Crystal & Space group & Case & Theory & Remark & Result \\
\hline
Si₂CN₄ & Aea2 & substitutional rhodium impurity at the silicon site & r²SCAN & this charge state isn't settled & QTAIM charge of the Rh atom with the defect in the -2 charge state 0.84 e \\
rhombohedral LiNbO₃ & R3c & substitutional rhodium impurity at the lithium site & r²SCAN & - & QTAIM charge of the Rh atom with the defect in the +5 charge state 1.99 e; QTAIM charge of the Rh atom with the defect in the +4 charge state 1.85 e; QTAIM charge of the Rh atom with the defect in the +3 charge state 1.66 e; QTAIM charge of the Rh atom with the defect in the +2 charge state 1.39 e; QTAIM charge of the Rh atom with the defect in the 0 charge state 0.86 e; QTAIM charge of the Rh atom with the defect in the -2 charge state 0.18 e \\
monoclinic ZrO₂ & - & substitutional rhodium impurity at the zirconium site & r²SCAN & this charge state isn't settled & QTAIM charge of the Rh atom with the defect in the +4 charge state 1.98 e \\